(100)-oriented cubic O<sub>8</sub>SnSr<sub>6</sub> surface (Fm-3m, No. 225), O-terminated, with Sr<sub>4</sub>O<sub>2</sub> beneath, from the bulk band edges by r2SCAN meta-GGA => ionization energy 4.11 eV
(110)-oriented monoclinic F<sub>6</sub>Ge<sub>2</sub>Sr surface (C2/m, No. 12), F-terminated, with Sr beneath, from the bulk band edges by r2SCAN+rVV10 => ionization energy 5.74 eV
(10-1)-oriented monoclinic AsSb<sub>3</sub>Te<sub>6</sub> surface (P2<sub>1</sub>/m, No. 11), Te-terminated, with As, Te and Sb beneath, from the bulk band edges by r2SCAN+rVV10 => ionization energy 4.80 eV
chiolite (Al<sub>3</sub>F<sub>14</sub>Na<sub>5</sub>), (101) slab, F-terminated, with F, F, Na, NaAl, Na, F, F, F, F, F and F beneath, from the bulk band edges by r2SCAN meta-GGA => ionization energy 9.37 eV
(11-20)-oriented hexagonal CuLa<sub>3</sub>S<sub>7</sub>Sn surface (P6<sub>3</sub>, No. 173), La-terminated, with La and 2 S beneath, from the bulk band edges by HSE06 hybrid DFT => ionization energy 4.36 eV
(100)-oriented triclinic Te<sub>8</sub>V<sub>9</sub> surface (P1, No. 1), terminated by 2 Te, with V beneath, from the bulk band edges by HSE06 hybrid DFT => ionization energy 5.73 eV
Cs2TlBr5 (Pnma), (101) surface, ending in 2 Br over Cs, TlBr (out of CsTlBr), Cs (out of CsTlBr), Br and 2 Br, from the bulk band edges by r2SCAN+rVV10 => ionization energy 5.77 eV
(011)-oriented orthorhombic Au<sub>2</sub>BaS<sub>4</sub>Sn surface (C222<sub>1</sub>, No. 20), AuS<sub>2</sub>-terminated, with 2 S beneath, from the bulk band edges by HSE06 hybrid DFT => ionization energy 5.71 eV